First-principles data

1. CuPt4Mo (C2/m): r2SCAN meta-GGA quadrupole coupling size (Cu) 2.80 MHz, highest NQR line (Cu) 1.41 MHz
2. CrK2H5 (P4/mmm): r2SCAN meta-GGA quadrupole coupling size (Cr) 32.3 MHz, highest NQR line (Cr) 16.2 MHz
3. C12H26Br2CaN6O8 (P-1): r2SCAN+rVV10 quadrupole coupling size (Br) 37.4 MHz, highest NQR line (Br) 19.7 MHz
4. Ga2ZnAg4Mg2 (C2/m): r2SCAN meta-GGA quadrupole coupling size (Zn) 12.0 MHz, highest NQR line (Zn) 3.60 MHz, field gradient Vzz (Ga) -5.60 ×10²¹ V/m², field gradient's asymmetry (Ga) 0.28, quadrupole coupling size (Ga) 23.2 MHz, highest NQR line (Ga) 11.7 MHz
5. MoTaZr2 (P4mm): r2SCAN meta-GGA quadrupole coupling size (Mo) 2.56 MHz, highest NQR line (Mo) 0.768 MHz
6. Zr2Pt9Sb (P4/mmm): r2SCAN meta-GGA quadrupole coupling size (Sb) 79.3 MHz, highest NQR line (Sb) 23.8 MHz
7. Al2Te2IBr (Cm): r2SCAN+rVV10 quadrupole coupling size (Br) 230 MHz, highest NQR line (Br) 115 MHz
8. RhCoV2 (P4/mmm): r2SCAN meta-GGA quadrupole coupling size (Co) 21.7 MHz, highest NQR line (Co) 4.65 MHz, field gradient Vzz (Rh) 5.94 ×10²¹ V/m², field gradient's asymmetry (Rh) 0.00